Simulation summary

a 6-atom Mn cluster on monolayer MoSe2, lowest heaped or upright form; r2SCAN+rVV10 (remark: its magnetic state differs between methods); shortest intracluster Mn–Mn distance: 2.63 Å; shortest distance to a surface Se atom: 2.52 Å; qB(cluster): 1.79 e; Σm_Hirshfeld over the cluster atoms (spin only): 8.2 Bohr magnetons; cluster–support adhesion energy, E_adh (gas-phase cluster fixed in the adsorbed geometry as reference, positive for binding): 3.36 eV
supported Mn_4 cluster on bare RuAl(110), minimum-energy piled-up or vertical arrangement; DFT-PBEsol; shortest intracluster Mn–Mn distance: 2.40 Å; shortest distance to a surface Ru atom: 2.36 Å; qB(cluster): 0.43 e; Σm_Hirshfeld over the cluster atoms (spin only): 6.2 Bohr magnetons; cluster–support adhesion energy, E_adh (gas-phase cluster fixed in the adsorbed geometry as reference, positive for binding): 9.15 eV
a 6-atom Mn cluster on bare TiC(100), lowest heaped or upright form; r2SCAN+rVV10; shortest intracluster Mn–Mn distance: 2.57 Å; shortest distance to a surface C atom: 1.95 Å; qB(cluster): 1.52 e; Σm_Hirshfeld over the cluster atoms (spin only): 9.1 Bohr magnetons; cluster–support adhesion energy, E_adh (gas-phase cluster fixed in the adsorbed geometry as reference, positive for binding): 10.61 eV
a 6-atom Mn cluster on Ta(110), lowest heaped or upright form; r2SCAN+rVV10; shortest intracluster Mn–Mn distance: 2.53 Å; shortest distance to a surface Ta atom: 2.59 Å; qB(cluster): -0.31 e; Σm_Hirshfeld over the cluster atoms (spin only): 15.6 Bohr magnetons; cluster–support adhesion energy, E_adh (gas-phase cluster fixed in the adsorbed geometry as reference, positive for binding): 13.48 eV